First-principles data

r2SCAN on r2SCAN+rVV10 geometries predicts that a free-standing (-111) film of 6 cation layers cut from monoclinic (P21/c) HfO2 (bare, doped with 1 N for O and 1 F for O per 44 Å² cell, dopants in the outermost cation layer) (remark: the same calculation in r2SCAN+rVV10 missed its lab check) has a dopant segregation energy ΔE_seg from the middle of the film (negative when favoured) of -0.812 eV per N.
ωB97M-V//ωB97X-D3(BJ) gives the gas-phase dissociation SnF4(NH3)⁻ → SnF3(NH3)⁻ (as loosely held pieces) + F (remark: not checked against measurements) a dissociation energy D_0 of 2.69 eV.
scalar-relativistic r2SCAN gives the F–Na pair (neutral atoms, isolated) (lowest electronic state found, the interaction energy over the bare nuclei's repulsion) (remark: not checked against measurements) a Coulomb screening function at an internuclear distance of 0.1 Å of 0.531, a Coulomb screening function at an internuclear distance of 0.125 Å of 0.465, a Coulomb screening function at an internuclear distance of 0.15 Å of 0.412, a Coulomb screening function at an internuclear distance of 0.2 Å of 0.332, a Coulomb screening function at an internuclear distance of 0.25 Å of 0.272 and a Coulomb screening function at an internuclear distance of 0.3 Å of 0.220.
B2GP-PLYP-D3(BJ)//ωB97X-D3(BJ) gives dissociative ionization of gas-phase WOCl₄ by electron impact to give WCl₄⁺ + O + 2e⁻ (remark: not checked against measurements) a minimum energy thermochemically required for the reaction at 0 K of 14.37 eV.